Computed values

We ran rev-vdW-DF2 on an ordered monolayer of the phosphonic acid C18H39O3P (R-PO(OH)2 → RPO3H* + ½ H2, R = octadecyl) on bare Cu(111) (4.55 molecules per nm², 1 per cell) (remark: this kind of calculation missed its lab check; such changes were mostly too negative) and found that its change in work function on coating is -1.01 eV.